Calculated properties

At the DD-PBE0 on HSE06 geometries level, the vacancy paired with an O interstitial in diamond cubic Si (charge -1, spin 1/2, about C2v symmetry, nucleus: Si with 4 Si at 2.36 to 2.38 Å, 2.38 Å from the atom with the most spin, mean of 2 alike) shows an integrated spin magnetization in the atom's Voronoi volume of 0.045 electrons.
At the PBEsol on HSE06 geometries level, Al on the Hf site in m-HfO2 (charge 0, spin 1/2, about C1 symmetry, nucleus: Hf with 7 O at 2.03 to 2.29 Å, 2.29 Å from the atom with the most spin) (remark: a lower, rearranged state exists) shows an integrated spin magnetization in the atom's Voronoi volume of -0.009 electrons.
According to r2SCAN on HSE06 geometries, a vacancy on the Si sublattice paired with a F interstitial in 4H-SiC (No. 186) (4H polytype, charge -1, spin 1, on the hexagonal site of Si, about Cs symmetry, nucleus: F with 1 C at 1.43 Å, part of the defect, 2.41 Å from the atom with the most spin) has an integrated spin magnetization in the atom's Voronoi volume of 0.083 electrons.
At the r2SCAN on HSE06 geometries level, N on O's site next to interstitial Cu in alpha-quartz SiO2 (P3221) (charge +1, spin 1/2, about C1 symmetry, nucleus: Cu with 1 N at 1.82 Å and 3 O at 1.93 to 2.31 Å, part of the defect and with the most spin) shows an integrated spin magnetization in the atom's Voronoi volume of 0.565 electrons.
At the r2SCAN on HSE06 geometries level, C on Si's site next to a vacancy of N in beta-Si3N4 (P63/m) (charge 0, spin 1/2, on the N site with 3 Si at a mean 1.73 Å, about Cs symmetry, nucleus: C with 3 N at 1.45 to 1.46 Å, part of the defect and with the most spin) shows an integrated spin magnetization in the atom's Voronoi volume of 0.630 electrons.